| crystal | system | theory | remark | nearest surface Ni distance from adsorbate C [Å] | d_max(C-H) within the adsorbate [Å] | maximum C–C bond distance in the adsorbate [Å] |
|---|---|---|---|---|---|---|
| CH2CHCH2 on the Ni-terminated (100) surface of δ-Ni2Si (axes b < a < c) bearing 5.7 SiCl species per nm² | 1.05 nm² surface supercell | rev-vdW-DF2 | the layer rearranges into a higher form than its reference, and a lower one may exist | 2.05 | 1.10 | 1.45 |